Computed values

WV$_{3}$N$_{4}$ [Cmm2]
functional: PBEsol
calculated density: 9.276 g/cm3
⟨d$_{NN}$⟩: 2.067 Å
lattice constant a: 5.344 Å
lattice parameter b: 5.514 Å
lattice parameter c: 4.771 Å
avg. NN distance at the V site (6 neighbors): 2.074 Å

BaZn$_{2}$Sn [R-3m]
functional: r²SCAN
calculated density: 5.880 g/cm3
⟨d$_{NN}$⟩: 2.946 Å
lattice constant a: 4.618 Å
lattice parameter c: 17.74 Å
avg. NN distance at the Zn site (10 neighbors): 3.178 Å

TaO2 [P-3m1]
functional: r²SCAN+D3(BJ)
calculated density: 9.463 g/cm3
⟨d$_{NN}$⟩: 2.066 Å
lattice constant a: 3.028 Å
lattice parameter c: 4.706 Å
avg. NN distance at the Ta site (6 neighbors): 2.066 Å
observed: TaO2 (phase not stated): density = 10 g/cm³ (tetragonal)

Ag4SnIn [P4/mmm]
functional: r²SCAN
calculated density: 9.417 g/cm3
⟨d$_{NN}$⟩: 2.917 Å
lattice constant a: 3.631 Å
lattice parameter c: 8.891 Å
avg. NN distance at the In site (10 neighbors): 2.963 Å

L21 NbFe$_{2}$Al, (110)-plane biaxial strain: +1%
functional: HSE06
calculated density: 7.586 g/cm3
⟨d$_{NN}$⟩: 2.531 Å
minimum distance from Nb to its nearest neighbors: 2.532 Å
longest Nb bond length in the first coordination shell: 2.556 Å
perpendicular strain ε$_{⊥}$ along the (110) normal: -0.516 %

Sr3La4O9 [R32]
functional: r²SCAN
calculated density: 5.358 g/cm3
⟨d$_{NN}$⟩: 2.363 Å
lattice constant a: 6.212 Å
lattice parameter c: 26.78 Å
average distance from the Sr site to the atoms in its nearest-neighbour shell: 2.598 Å

Mo$_{5}$Si [Cmmm]
functional: r²SCAN
calculated density: 9.354 g/cm3
⟨d$_{NN}$⟩: 2.678 Å
lattice constant a: 4.312 Å
lattice parameter b: 13.10 Å
lattice parameter c: 3.191 Å
mean Mo–neighbor distance (14 nearest neighbors): 2.874 Å

Ti2Ga [P-62m]
functional: r²SCAN
calculated density: 5.577 g/cm3
⟨d$_{NN}$⟩: 2.752 Å
lattice constant a: 5.074 Å
lattice parameter c: 4.419 Å
avg. NN distance at the Ga site (12 neighbors): 2.823 Å

V$_{2}$O [P-3m1]
functional: r²SCAN
calculated density: 6.279 g/cm3
⟨d$_{NN}$⟩: 2.072 Å
lattice constant a: 2.675 Å
lattice parameter c: 5.032 Å
avg. NN distance at the V site (3 neighbors): 2.072 Å

NbV$_{2}$Au$_{3}$ [P4/mmm]
functional: r²SCAN
calculated density: 13.66 g/cm3
⟨d$_{NN}$⟩: 2.780 Å
lattice constant a: 2.780 Å
lattice parameter c: 12.36 Å
avg. NN distance at the Au site (12 neighbors): 2.825 Å

GaIn$_{4}$BAs$_{6}$ [Cm]
functional: r²SCAN
calculated density: 5.526 g/cm3
⟨d$_{NN}$⟩: 2.414 Å
lattice constant a: 21.43 Å
lattice parameter b: 4.094 Å
lattice parameter c: 6.778 Å
lattice parameter β (conventional cell): 90.07 degrees

SrCaBiI [R3m]
functional: r²SCAN
calculated density: 4.970 g/cm3
⟨d$_{NN}$⟩: 3.288 Å
lattice constant a: 4.806 Å
lattice parameter c: 23.23 Å
avg. NN distance at the Bi site (6 neighbors): 3.222 Å

ordered PdGe$_{0.2}$Si$_{0.8}$ [P4/mmm]
functional: r²SCAN
calculated density: 8.201 g/cm3
⟨d$_{NN}$⟩: 2.594 Å
lattice constant a: 2.979 Å
lattice parameter c: 16.36 Å
average distance from the Pd site to the atoms in its nearest-neighbour shell: 2.791 Å

Au$_{3}$In [Pm-3m]
functional: r²SCAN
calculated density: 15.89 g/cm3
⟨d$_{NN}$⟩: 2.965 Å
lattice constant a: 4.194 Å
avg. NN distance at the Au site (12 neighbors): 2.965 Å

Ru$_{2}$C [Pnnm]
functional: r²SCAN
calculated density: 10.46 g/cm3
⟨d$_{NN}$⟩: 2.057 Å
lattice constant a: 4.755 Å
lattice parameter b: 4.936 Å
lattice parameter c: 2.897 Å
avg. NN distance at the Ru site (3 neighbors): 2.061 Å

B$_{8}$P$_{3}$As$_{4}$Sb [Pm]
functional: r²SCAN
calculated density: 4.646 g/cm3
⟨d$_{NN}$⟩: 2.009 Å
lattice constant a: 5.827 Å
lattice parameter b: 3.358 Å
lattice parameter c: 11.14 Å
lattice parameter β (conventional cell): 99.97 degrees

ordered Zn$_{0.5}$Cd$_{0.5}$Se [P-4m2]
functional: r²SCAN
calculated density: 5.431 g/cm3
⟨d$_{NN}$⟩: 2.515 Å
mean Zn–neighbor distance (4 nearest neighbors): 2.473 Å
mean Cd–neighbor distance (4 nearest neighbors): 2.641 Å

ZrSSe [Pmn21]
functional: r²SCAN+rVV10
calculated density: 4.537 g/cm3
⟨d$_{NN}$⟩: 2.600 Å
lattice constant a: 3.735 Å
lattice parameter b: 6.459 Å
lattice parameter c: 12.27 Å
avg. NN distance at the Zr site (6 neighbors): 2.629 Å

LaCoAgSi$_{2}$ [F222]
functional: r²SCAN
calculated density: 6.609 g/cm3
⟨d$_{NN}$⟩: 2.615 Å
mean Ag–neighbor distance (4 nearest neighbors): 2.500 Å
mean Co–neighbor distance (4 nearest neighbors): 2.500 Å

ZrNi$_{4}$Cu [F-43m]
functional: r²SCAN
calculated density: 8.742 g/cm3
⟨d$_{NN}$⟩: 2.479 Å
lattice constant a: 6.664 Å
avg. NN distance at the Cu site (16 neighbors): 2.792 Å

Cu$_{3}$VO$_{3}$Te [R3m]
functional: HSE06
calculated density: 4.821 g/cm3
⟨d$_{NN}$⟩: 1.937 Å
lattice constant a: 7.926 Å
lattice parameter c: 7.924 Å
avg. NN distance at the O site (4 neighbors): 2.047 Å

SrPb2O2I2 [C2/m]
functional: r²SCAN+rVV10
calculated density: 6.635 g/cm3
⟨d$_{NN}$⟩: 2.555 Å
lattice constant a: 13.42 Å
lattice parameter b: 4.102 Å
lattice parameter c: 8.702 Å
lattice parameter β (conventional cell): 124.6 degrees

Hf2MoAu [P4/mmm]
functional: r²SCAN
calculated density: 14.41 g/cm3
⟨d$_{NN}$⟩: 2.873 Å
lattice constant a: 3.388 Å
lattice parameter c: 6.524 Å
avg. NN distance at the Hf site (14 neighbors): 3.090 Å

Cs$_{2}$SrSe$_{2}$O$_{8}$ [R-3m]
functional: HSE06
calculated density: 4.454 g/cm3
⟨d$_{NN}$⟩: 1.902 Å
lattice constant a: 5.926 Å
lattice parameter c: 23.52 Å
mean Cs–neighbor distance (10 nearest neighbors): 3.222 Å